DFT results

1. hexagonal VSi2 (No. 180), B bound to the Si vacancy, B next to 5 Si and 5 V, including the vacancy's formation, B taken from α-rhombohedral B, removed Si referred to the pure element: RPBE on rescaled r2SCAN geometries (remark: not checked against measurements) E_sol (no ZPE) 1.29 eV
2. a-InZnO (In:Zn = 1:2), O atom (of a hydroxyl; neighbours Zn at 1.99 Å (which has 4 O), Zn at 2.03 Å (4 O), Zn at 2.12 Å (6 O); H at 0.986 Å; 0.99 Å from the defect) at interstitial H (charge +1; as a hydroxyl; nearest metals Zn at 2.3 Å, Zn at 2.4 Å, In at 2.5 Å, Zn at 2.5 Å and Zn at 2.6 Å): HSE06 on r2SCAN geometries (remark: such values missed their lab check; a learned potential made the glass) ¹⁷O quadrupolar coupling constant C_Q -5.05 MHz, electric-field-gradient (EFG) asymmetry η 0.41
3. amorphous In-Zn oxide (In:Zn = 2:1), O atom (bonded to 1 In and 2 Zn; to 1 In and 3 Zn without the defect; 2.39 Å from the defect) at an O vacancy holding two H (charge +2; as one H on metal and a hydroxyl; the missing O was bonded to 1 In and 2 Zn; nearest metals Zn at 1.7 Å, In at 2.1 Å, Zn at 2.5 Å, In at 3.4 Å and In at 3.5 Å): HSE06 on r2SCAN geometries (remark: such values missed their lab check; a learned potential made the glass) ¹⁷O quadrupolar coupling constant C_Q 3.94 MHz
4. a-InGaO (In:Ga = 1:5), Ga atom (bonded to 5 O; to 4 O without the defect; 2.83 Å from the defect) at interstitial H (charge +1; as a hydroxyl; nearest metals Ga at 2.5 Å, Ga at 2.6 Å, In at 2.8 Å, Ga at 2.8 Å and Ga at 2.8 Å): HSE06 on r2SCAN geometries (remark: such values missed their lab check; a learned potential made the glass; includes a lasting rearrangement of the glass) C_Q (e²qQ/h) of ⁷¹Ga -14.4 MHz
5. 4H-SiC, C_Si-O_C pair, 4H polytype, charge +1, spin 1/2, on the hexagonal site of C and the quasi-cubic site of Si, about Cs symmetry, nucleus: C with 4 Si at 1.88 to 1.90 Å, 4.42 Å from the atom with the most spin: r2SCAN on HSE06 geometries net spin within the atom's Voronoi cell 0.018 electrons
6. MoOCl3* → MoCl3* + O* on Mo(110) precovered with 10.7 NH/nm², 1.12 nm² cell: harmonic transition-state theory on r2SCAN+rVV10//rev-vdW-DF2 (remark: the same calculation in rev-vdW-DF2 missed its lab check on clean surfaces' barriers; the layer rearranges into a higher form than its reference, and a lower one may exist; may be too fast, as any rise to the separated fragments isn't counted; further bonds break past the saddle) log10(reaction probability per collision from the gas) at 300 °C, site blocking by the layer ignored 0.0
7. Cr diffusion in bulk Cu: RPBE (remark: the same calculation in r2SCAN missed its lab check) E_m of the substitutional Cr–Cu vacancy pair 0.63 eV
8. reaction Ru(acac)3* + O* → Ru(CH3C(O)CHC(CH2)O)(acac)2* + OH* on Ru(10-15) precovered with 5.9 O per nm², 1.69 nm² cell, acac: acetylacetonate: optB88-vdW//rev-vdW-DF2 (remark: the same calculation in rev-vdW-DF2 missed its lab check on clean surfaces' barriers; the layer rearranges into a higher form than its reference, and a lower one may exist; the search may have missed a lower arrangement of the layer) E_TS − E_IS, with the reactants adsorbed separately as the initial state 1.19 eV
9. AlN, Ga_Al-V_Al pair, net spin 3 μB at charge 0 and 2 μB at charge -1: HISS (remark: such values missed their lab check) full width at half maximum of the emission band at 0 K for electron capture at charge 0 0.53 eV, emission bandwidth at 0 K for hole capture by a center of charge -1 0.50 eV
10. phosphorus-doped CdTe (F-43m) with a dopant concentration of 9.0×10²⁰ atoms/cm³ (6.25% of the tellurium replaced), periodic array of neutral dopants, at the undoped r2SCAN+rVV10 lattice, no spin-orbit coupling: r²SCAN (remark: the same calculation in HSE06 missed its lab check) rigid-band blue shift of the absorption edge of the undoped host at the same hole density 0.386 eV, optical m* (undoped host, RBA, same hole density p) 0.637 mₑ, unscreened intraband plasma energy ħω_p of the dopant-free host with the Fermi level rigidly shifted to the same hole density 1.40 eV
11. [WF2(OH)3(H2O)]⁻(aq), octahedral, triplet: B3LYP-D4/C-PCM with no outer waters interatomic distance between bonded tungsten and fluorine atoms 2.045 Å, smallest W–O bond length to a hydroxido ligand 1.949 Å, longest W–O(hydroxide) bond length 1.992 Å, W–O(water) bond distance 2.312 Å
12. reaction SiCl4* → SiCl3* + Cl* on Si-terminated IrSi(011) (axes b < a < c) precovered with 5.1 F per nm², 1.57 nm² cell: harmonic transition-state theory on RPBE//rev-vdW-DF2 (remark: the barrier may be too high, as the path starts above the reactants' lowest state; the surface itself rearranges; the layer rearranges into a higher form than its reference, and a lower one may exist; may be too fast, as any rise to the separated fragments isn't counted) log10(reaction probability per collision from the gas) at 300 °C, site blocking by the layer ignored -30.8